Q: What does r2SCAN give for Ga$_{4}$NiSc$_{5}$ (space group P4/mmm, tetragonal)?
A: The field gradient Vzz (Ni) is -0.27 ×10²¹ V/m², the field gradient's asymmetry (Ni) is 0.00, the quadrupole coupling size (Ni) is 1.04 MHz and the highest NQR line (Ni) is 0.521 MHz.

Task: estimate the r2SCAN+rVV10 result for BiSnGa$_{2}$ (space group P2$_{1}$/m, monoclinic).
Answer: colour CIELAB (L*) 94, colour CIELAB (a*) 0.00, colour CIELAB (b*) 4 and colour CIELAB (C*) 4

Q: What does r2SCAN give for Hf2Ru3Si4 (space group C2/c)?
A: The resistivity times mean free path along worst axis is 69.6 ×10⁻¹⁶ Ω m².

Q: What does r2SCAN give for Co3MnS4 (space group P-43m)?
A: The bulk over shear modulus is 1.41, the longitudinal sound speed is 4.43 km/s, the transverse sound speed is 2.67 km/s, the mean sound speed is 2.96 km/s, the Debye temperature is 328 K and the minimum lattice thermal conductivity is 0.76 W/(m K).

Task: estimate the r2SCAN result for Y$_{6}$GeS$_{5}$ (space group C2/m, monoclinic).
Answer: width of hyperbolic range 0.00 eV and mean interband ε2 from 800 to 2500 nm 4.6

Q: What does r2SCAN give for HfNi15Sb4 (space group P4/mmm)?
A: The electrons per atom (filled shells, Hf 5d) is 3.2, the band centre from the Fermi level (filled shells, Hf 5d) is -3.38 eV, the electrons per atom (filled shells, Ni 3d) is 8.9, the band centre from the Fermi level (filled shells, Ni 3d) is -2.09 eV, the electrons per atom (filled shells, Sb 5s) is 1.6 and the band centre from the Fermi level (filled shells, Sb 5s) is -11.12 eV.

Q: What does r2SCAN+rVV10 give for La$_{6}$Ge$_{2}$PN (space group P2$_{1}$/c, monoclinic)?
A: The magnetisation is 0.16 T and the spin polarisation at Fermi level is 48 %.

Q: What does r2SCAN give for Al$_{2}$CuIr$_{2}$NiTi$_{2}$ (space group P$\bar{4}$m2, tetragonal)?
A: The net magnetic moment is 0.00 μB per atom.